Computed values

r2SCAN + T-matrix and Boltzmann transport run on 4H-SiC in P63mc, Ga on C's site, 4H polytype, hexagonal (h) C site, neutral, 1 unpaired electron, 1e20 defects/cm³, averaged over directions (remark: this method missed its lab check; leaves out scattering by the defect's spin or reorientation; rough, as its electronic state depends on the k-points) finished: lattice thermal conductivity at 300 K (with only the defect's mass change) = 206 W/(m K), lattice thermal conductivity at 300 K (with only the defect's force-constant change) = 155 W/(m K)
r2SCAN ΔSCF run on amorphous InGaZnO4, nearest metal to an H on metal at interstitial H (charge -1) (remark: not checked against measurements; a learned potential made the glass; some sites include a lasting rearrangement of the glass; most sites probably have a lower form) finished: scatter (1σ) of the core-level In 3d binding-energy shift (over 17 sites where that is In) = 0.21 eV, scatter (1σ) of the core-level Zn 2p binding-energy shift (over 31 sites where that is Zn) = 0.24 eV
optB86b-vdW on r2SCAN geometries run on ZrB2 in P6/mmm, hexagonal, Ti_i diffusion (remark: not checked against measurements; a lower path may be missing) finished: migration barrier (within the (001) plane) = 0.77 eV, migration barrier (in all three dimensions) = 0.90 eV
optB86b-vdW on r2SCAN geometries run on V2AlC in P63/mmc, Re migration by the vacancy mechanism, on Al's site, paired with a vacancy of Al (remark: the same calculation in r2SCAN missed its lab check; diffusion in real samples may be far faster) finished: activation energy of diffusion with equilibrium vacancies (against bulk Al) = 4.24 eV
HSE06 on r2SCAN geometries run on TiBaO3 in P4mm, tetragonal, tetragonal perovskite structure, tensile loading in the [111] direction, all other stress components relaxed (remark: in r2SCAN the structure is unstable, or nearly so, even before it's strained; the structure may change to another form before the highest stress; on a coarse k-mesh that may miss the band edges) finished: band gap (at r2SCAN's highest stress) = 4.70 eV
r2SCAN run on zirconium interfacial diffusion at the coincidence-lattice interface of Ru(0001) against Ti-terminated TiN(111), 16:13 supercell match, relative rotation 13.9°, with the strain (0.3% and 0.3%) applied to TiN (remark: this method missed its lab check; an idealized interface) finished: energy of the substitutional Zr above the most stable state of Zr there = 0.00 eV, energy of the pair of substitutional Zr and a vacancy on Ru sites above the most stable state of Zr there = 1.28 eV
r2SCAN run on OsSi in Pm-3m, cubic, free-standing 0.21 nm thick (110) film, 1-atomic-layer slab (remark: not checked against measurements; magnetic here, unlike the bulk, perhaps spuriously) finished: excess energy over the bulk crystal (0 K) = 1.677 eV/atom, excess energy per nominal surface area (0 K) = 2.20 J/m²
HSE06 run on cubic In2O3, O–Hf defect pair (O_i–Hf_In), minimum-energy configuration at every charge state (remark: the pair may not be bound; the supercell may bias an open shell's anisotropy; not checked against measurements) finished: change in formation energy at a hydrostatic volume change of -1.5% (charge +2, Fermi level at the valence band top) = 159 meV, change in formation energy at a hydrostatic volume change of +1.5% (charge +2, Fermi level at the valence band top) = -155 meV, change in formation energy at -2% biaxial strain in the (001) plane in the most favourable orientation (charge +2, Fermi level at the valence band top) = 215 meV, change in formation energy at +2% biaxial strain in the (001) plane in the most favourable orientation (charge +2, Fermi level at the valence band top) = -193 meV, change in formation energy at -1% strain under uniaxial stress along [110] in the most favourable orientation (charge +2, Fermi level at the valence band top) = 24 meV, change in formation energy at +1% strain under uniaxial stress along [110] in the most favourable orientation (charge +2, Fermi level at the valence band top) = -62 meV
LAK with a full core hole on r2SCAN geometries run on amorphous Ga2O3, O atom (of a hydroxyl; neighbours Ga at 2.05 Å (which has 6 O), Ga at 2.12 Å (5 O), Ga at 2.19 Å (5 O); H at 0.979 Å; 0.98 Å from the defect) at interstitial H (charge +1; as a hydroxyl; nearest metals Ga at 2.5 Å, Ga at 2.5 Å, Ga at 2.6 Å, Ga at 2.8 Å and Ga at 2.8 Å) (remark: such values missed their lab check; a learned potential made the glass) finished: shift of the onset of the O K-edge absorption (relative to the same atom without the defect) = 1.30 eV, shift of the centroid of the O K-edge absorption (relative to the same atom without the defect) = 0.55 eV
r2SCAN ΔSCF on r2SCAN+rVV10 geometries run on hydroxylated (-111) surface of monoclinic HfO2 (2.3 terminal OH/nm², 2.3 bridging OH/nm², 2.3 H2O/nm²), surface Hf atom (bonded to 6 O and H; 2.0 Å below the adsorbate-free surface's top heavy atom) beside the adsorbed product of the step O-H* + SiH3(NiPr2) → O-SiH3* + HNiPr2, adsorbate coverage of 0.76 per nm² (remark: its lab check passed, but had no case like this; the product may have lower forms; less sure for a transition metal in a compound) finished: core-level Hf 4f7/2 binding-energy shift (relative to the substrate's own line) = 0.25 eV, initial-state part of the Hf 4f7/2 shift (relative to the substrate's own line) = 0.16 eV, final-state (screening) part of the Hf 4f7/2 shift (relative to the substrate's own line) = 0.09 eV
r2SCAN+rVV10//rev-vdW-DF2 run on reaction Rh(acac)(cod)* + H* → Rh(cod)* + Hacac* on Rh(100), Hacac: acetylacetone (enol), acac: acetylacetonate, cod: 1,5-cyclooctadiene (remark: this method puts whole depositions too far uphill) finished: reaction energy (each species adsorbed separately) = -0.14 eV
HSE06 (relaxed in HSE06) + transition-state theory with r2SCAN prefactors run on H interstitial in amorphous In-Ga-Zn-O (In:Ga:Zn = 10:1:1) (remark: a learned potential made the glass; the activation energy is too high, to judge by measurements) finished: standard deviation over samples of the activation energy of the defect's diffusivity (charge +1, 100 to 400 °C) = 0.15 eV
RPBE on rescaled r2SCAN geometries run on Ru in P63/mmc, hexagonal, cleavage through a sheet of Zn on Ru sites in the (0001) plane, Γ_Zn = 3.95 nm⁻² (1 per 4 primitive 2D cells), cell charge q = 0, cleaved between atomic planes spaced by 2.13 Å (remark: not checked against measurements; may be of another magnetic state) finished: change in the rigid work of separation per Zn atom (from the pure crystal's) = -1.26 eV, peak traction (in rigid separation, estimated at r2SCAN's peak opening) = 29.9 GPa, relative change in the peak traction (from the pure crystal's, estimated at r2SCAN's peak opening) = -14.3 %
r2SCAN run on Nb4N3 in I4/mmm, tetragonal, Cl trapped at a vacancy of N, most favorable of the nonequivalent N sites, Cl surrounded by 6 Nb and 8 N atoms finished: Bader charge of Cl = -0.96 e, Bader volume of Cl = 15.2 Å³
PBEsol on HSE06 geometries run on alpha-Al2O3, N–Ga defect pair (NO–GaAl), q = +2, S = 1/2, approximately C1 symmetry finished: net spin on all the Al atoms = 0.03 electrons, net spin on all the Ga atoms = 0.01 electrons, net spin on all the N atoms = 0.63 electrons, net spin on all the O atoms = 0.34 electrons
LAK on r2SCAN geometries run on amorphous Ga-Zn oxide (Ga:Zn = 5:1), Ga atom (bonded to 4 O; 3.34 Å from the defect) at an O vacancy holding two H (charge 0; as two H on metals; the missing O was bonded to 3 Ga; nearest metals Ga at 1.7 Å, Ga at 1.9 Å, Ga at 2.3 Å, Ga at 3.3 Å and Ga at 3.4 Å) (remark: such values missed their lab check; a learned potential made the glass) finished: quadrupole coupling C_Q of ⁷¹Ga = 28.1 MHz
rev-vdW-DF2 run on α-cristobalite SiO2(101) surface with 4.9 single silanol groups per nm², band of the rock of CH3 bonded to Si (mixed with the antisymmetric Si-C stretch of CH3 bonded to Si; the 2nd highest in wavenumber of 3 such; 2 modes per cell) at the reacting site before the step O-SiMe3* + SiH(NMe2)3 → O-SiH(NMe2)2* + SiMe3(NMe2) (earlier: SiMe3(NMe2) binds at O-H and loses NMe2 as HNMe2), simulation cell of 1.6 nm² (remark: such values missed their lab check in r2SCAN+rVV10) finished: harmonic wavenumber (intensity-weighted mean) = 747 cm-1
HSE06 run on diamond cubic Si in Fd-3m, cubic, H–Se defect pair (H_i–Se_Si), minimum-energy configuration at every charge state finished: change in formation energy at a hydrostatic volume change of -1.5% (charge +1, Fermi level at the valence band top) = 84 meV, change in formation energy at a hydrostatic volume change of +1.5% (charge +1, Fermi level at the valence band top) = -84 meV, change in formation energy at -2% biaxial strain in the (001) plane in the most favourable orientation (charge +1, Fermi level at the valence band top) = 222 meV, change in formation energy at +2% biaxial strain in the (001) plane in the most favourable orientation (charge +1, Fermi level at the valence band top) = 14 meV, change in formation energy at -1% strain under uniaxial stress along [110] in the most favourable orientation (charge +1, Fermi level at the valence band top) = 88 meV, change in formation energy at +1% strain under uniaxial stress along [110] in the most favourable orientation (charge +1, Fermi level at the valence band top) = -14 meV
LAK on r2SCAN geometries run on Ga-Zn-O in the amorphous phase (Ga:Zn at. ratio 1:5), O atom (bonded to 1 Ga and 2 Zn; 3.93 Å from the defect) at interstitial H (charge +1; as a hydroxyl; nearest metals Zn at 2.4 Å, Zn at 2.5 Å, Zn at 2.6 Å, Zn at 2.6 Å and Ga at 2.8 Å) (remark: such values missed their lab check; a learned potential made the glass) finished: quadrupole coupling C_Q of ¹⁷O = -3.72 MHz
LAK on r2SCAN+rVV10 geometries run on 2H-WSe2 (P63/mmc) with Ti on 12.5% of the W sites (2.0×10²¹ cm⁻³), bulk layered crystal, periodic array of neutral dopants, at the undoped r2SCAN+rVV10 lattice, no spin-orbit coupling (remark: not checked against measurements) finished: computed band gap of the undoped host = 1.201 eV
PBEsol on r2SCAN+rVV10 geometries run on antipolar o-Hf0.5Zr0.5O2 (100) film (Pbca, freestanding, 6 cation layers thick), Miller indices referred to a 10.0 × 5.2 × 5.1 Å cell, alternating Hf and Zr planes, 2 HF adsorbed per 27 Å² cell on each surface (remark: not checked against measurements) finished: surface energy (mean of both faces, relative to the crystal and free HF at 0 K) = -0.83 J/m2, energy relative to the bulk monoclinic (P21/c) phase and free HF at 0 K = -187.8 meV per cation, energy of the crystal that it was cut from relative to the bulk monoclinic (P21/c) phase = 40.9 meV per cation
r2SCAN+rVV10 run on ordered GeSe0.75S0.25 in P-1, #2, Gd substituting for Ge, ordered alloy, 2i site coordinated by 1 S and 2 Se, mean distance 2.53 Å finished: Bader charge of the Gd atom (defect charge +1) = 1.86 e
LAK on r2SCAN geometries run on rhombohedral InGaZnO4 (R3m) with P substituting for 11.1% of the Ga (1.4×10²¹ dopants per cm³), non-SOC calculation, crystal with distinct Ga and Zn layers, ordered array of charge-neutral dopants, local symmetry Cs, undoped lattice constants from r2SCAN (remark: not checked against measurements; another form is close in energy, and other methods may prefer it) finished: Fermi level above the conduction band edge (undoped host with as many electrons in jellium) = 1.855 eV
optB86b-vdW on r2SCAN geometries run on Pd2Si in P-62m, hexagonal, vacancy-mediated migration of Pt, on the Pd sublattice, in a pair with one Pd vacancy (remark: the same calculation in r2SCAN missed its lab check) finished: activation energy of diffusion at a fixed vacancy concentration = 1.00 eV